Simulation summary

At the RPBE level, In at the coincidence interface of Mo(110) with N-terminated TiN(111) (one solute atom per 0.98 nm², matched at 14:13 surface cells, rotated by 0.8°, TiN strained by 0.2% and -2.7%) (remark: not checked against measurements; an idealized interface, with no sites tried inside the TiN) shows a lowest segregation energy, referenced to a substitutional site in bulk Mo (negative values favour segregation) of -0.40 eV.

According to PBEsol on HSE06 geometries, the point defect Co(Al) in wurtzite aluminium nitride (charge 0, spin 2, about Cs symmetry, nucleus: Al with 4 N at 1.89 to 1.90 Å, 3.11 Å from the atom with the most spin, mean of 2 alike) (remark: not a gapped ground state in this method) has an atomic spin population (Voronoi partitioning) of 0.014 electrons.

According to rev-vdW-DF2, CO adsorbed on Si-terminated tetragonal WSi2(112) precovered with 9.6 CO per nm² (1.24 nm² cell) (remark: the surface itself rearranges; an adsorbed state may be short-lived; the layer has a lower arrangement that the search missed; the search may have missed a lower arrangement of the layer; may include a further rebuilding of the surface; the layer is metastable) has a d(C_ads–W_surf), shortest of 2.02 Å and a C–O bond length in the adsorbate of 1.17 Å.

According to RPBE//rev-vdW-DF2, the reaction Cu(hfac)(vtms)(g) + 2 Al(CH3CH(CH2)CH3)3(g) → CuAl2(s) + vtms(g) + 3/5 CF2CCHCCF(g) + 11/10 CH3CH(CH3)CH3(g) + 49/10 CH3C(CH2)CH3(g) + 2 CO(g) + 21/5 HF(g) (hfac: hexafluoroacetylacetonate, vtms: vinyltrimethylsilane, SiC5H12) (remark: this method missed its lab check, putting depositions too far uphill) has an electronic reaction energy ΔEr of 2.79 eV, a reaction free energy at 200 °C with each gas at 1 bar of -6.15 eV, a reaction free energy at 300 °C with each gas at 1 bar of -7.87 eV and a reaction free energy at 400 °C with each gas at 1 bar of -9.58 eV.

According to hybrid DFT (HSE06), substitutional vanadium on the aluminum site in α-aluminum(III) oxide [R-3c, #167] (charge -1, spin 3/2, about C3 symmetry, nucleus: O with 3 Al at 1.80 to 1.92 Å and 1 V at 2.03 Å, 2.03 Å from the atom with the most spin, mean of 3 alike) has a principal component of A(¹⁷O) with the smallest absolute value of 0.61 MHz, a principal component of A(¹⁷O) with the second-largest magnitude of 1.50 MHz, a largest-magnitude principal value of the ¹⁷O hyperfine tensor of 3.59 MHz and a core-polarization contribution to the ¹⁷O isotropic hyperfine coupling constant of 0.58 MHz.

According to r2SCAN+rVV10, a top Mg atom (originally bonded to 5 Cl) carrying 2 tfac (the surface has 2 Cl fewer; tfac = trifluoroacetylacetonate) on (10-14) MgCl2 (1.56 nm² cell) has a Bader charge on Mg of 1.76 e, an overall QTAIM (Bader) charge of the ligands of -1.83 e, a Δz of the Mg atom (positive outward) of 0.32 Å, a shortest bond distance from the Mg atom to the surface of 2.46 Å and a Nb(Mg–surface), remaining of 3.

At the DFT-PBEsol level, the band of the rock of CH2 bonded to C and Ru (mixed with the rock of CH3 bonded to C; twist of CH2 bonded to C and Ru; one mode per cell) at the reacting site after the step Ru(dmbd)(CO)3 → Ru(dmbd)(CO)2* + CO (dmbd = 2,3-dimethylbutadiene) on NH2/NH-terminated β-Si3N4(0001) (6.0 NH2 nm⁻², 6.0 NH nm⁻²) (1.5 nm² cell) (remark: not checked against measurements; the product may have lower forms) shows a per-cell infrared absorption intensity for light polarized normal to the surface of 1.7 km/mol.

According to r2SCAN-D4/SMD//B3LYP-D4 with no outer waters, the aqueous equilibrium [WO3(OH)]⁻ + C6H6O3 ⇌ [WO2(C6H5O3)(OH)2]⁻ (ligand, in any protonation state: maltolate) (remark: not checked against measurements, and ωB97M-V/SMD's mean absolute error on binding constants is 9.3 log units) has a logarithm of the equilibrium constant (log_10 K) at 25 °C of 4.1.

According to DFT (r2SCAN), an Al vacancy near the interface of pseudomorphic Al0.5Ga0.5N on GaN(0001) (1.6 Å into the Al0.5Ga0.5N from interface 1, the Ga face, (0001), of GaN against Al0.5Ga0.5N, at a site bonded to 4 N) (remark: one site in one model; the same calculation in HSE06 missed its lab check) has a disproportionation energy U_eff for 2 D^q → D^(q+1) + D^(q−1), q = -1 of 0.41 eV and a disproportionation energy U_eff for 2 D^q → D^(q+1) + D^(q−1), q = -2 of 0.34 eV.

At the PBEsol on HSE06 geometries level, Lu(Hf)–Al(Hf) in m-hafnium(IV) oxide (charge -1, spin 1/2, about C1 symmetry, nucleus: Hf with 7 O at 2.07 to 2.21 Å, 3.17 Å from the atom with the most spin) (remark: this charge is never the stable one; the isotropic part lacks core polarization) shows an A_iso(¹⁷⁷Hf) of -7.87 MHz and a dipolar ¹⁷⁷Hf hyperfine coupling constant T (A∥ = a_iso + 2T) of -0.32 MHz.

According to DFT (r2SCAN), a Ga atom (with a share of the trapped electrons; neighbours O at 1.86, 1.94 and 1.95 Å; nearest metal Ga at 2.53 Å; 1.42 Å from the defect) at an O vacancy with one H 2.6 Å away (charge -1; as H on metal; the missing O was bonded to 3 Ga; the metals nearest to the vacant site are Ga at 1.4 Å, Ga at 1.6 Å, Ga at 2.2 Å, Ga at 3.4 Å and Zn at 3.4 Å) in amorphous Ga-Zn oxide (Ga:Zn = 2:1) (remark: such values missed their lab check; a learned potential made the glass; metals trap two of the electrons) has a ⁷¹Ga QCC (C_Q) of -23.9 MHz and an EFG asymmetry parameter η of 0.60.

According to optB88-vdW//rev-vdW-DF2, an adlayer of IrCp on Ir(100) (1.19 nm² cell) (remark: not checked against measurements; a forced packing, past saturation) has an integral formation energy per adsorbate at 5.0 nm⁻², Ir(s)/CH4(g)/H2(g) references of 5.61 eV.

At the r2SCAN ΔSCF on r2SCAN+rVV10 geometries level, a surface Cu atom (bonded to O, and to N of the adsorbate; 0.6 Å below the adsorbate-free surface's top heavy atom) beside intact adsorbed aniline on bare Cu2O(111) (coverage 0.81 per nm²) (remark: its lab check passed, but had no case like this; another termination may be more stable; the surface is metastable, as it has a lower form; includes a rearrangement of the slab; less sure for a transition metal in a compound) shows a ΔEB(Cu 2p3/2) relative to the substrate line of 0.46 eV, a Cu 2p3/2 core-level shift excluding final-state screening, relative to the same line of the substrate of 0.01 eV and a Cu 2p3/2 final-state shift vs. the substrate line of 0.45 eV.

At the HSE06 + one-dimensional multiphonon theory level, Se on As's site next to interstitial H in zinc-blende GaAs [F-43m] (net spin 0 μB at charge +2 and 1 μB at charge +1, in a metastable form at charge +1) (remark: one charge is never the lowest (negative U); the pair isn't bound at some charges; from an extrapolated curve; such values missed their lab check badly, and real capture can be far faster) shows an electron capture cross section by direct multiphonon emission at 300 K for the defect in charge state +2 of 3e-13 cm², an electron capture cross section by direct multiphonon emission at 150 K for the defect in charge state +2 of 6e-13 cm², an electron capture cross section by direct multiphonon emission at 450 K for the defect in charge state +2 of 1.8e-13 cm², a direct multiphonon electron capture coefficient at 300 K for the defect in charge state +2 of 1.4e-05 cm³/s and an activation energy of the electron capture cross-section near 300 K, charge state +2 of -0.03 eV.

At the r2SCAN+rVV10 level, the band of the Hf-N stretch of N bonded to two C and Hf (mixed with the rock of CH3 bonded to C; 2 modes per cell) at the reacting site after the step Hf(NEtMe)4 → Hf(NEtMe)3* + NEtMe* on p(2×2) buckled-dimer reconstruction of clean Si(100) (1.2 nm² cell) (remark: the product may have lower forms) shows an intensity-weighted centroid of the harmonic frequencies of 581 cm-1 and a harmonic frequency with H replaced by D of 505 cm-1.

At the rev-vdW-DF2 with HSE06 band edges level, the point defect Sc(As) in monoclinic diarsenic triselenide (on the 4e site with 3 Se neighbours at a mean 2.42 Å, with the pure elements as reservoirs) (remark: not checked against measurements) shows a defect formation energy with EF halfway between the VBM and CBM of -2.96 eV and a stable charge state q at midgap EF of 0.00 e.